Computed values

We ran r2SCAN+D4 on rhombohedral germanium diiodide (GeI2) [R-3m, No. 166] and found that its m*_DOS,e is 0.48 m0, its minimum energy separation to the next conduction band for states near the CBM is 0.41 eV, its minimum directional electron effective mass is 0.26 m0, its maximum directional electron effective mass is 2.11 m0, its energy of the next band above the CBM at the same k-point, relative to the CBM is 0.51 eV and its hole DOS mass is 4.06 m0.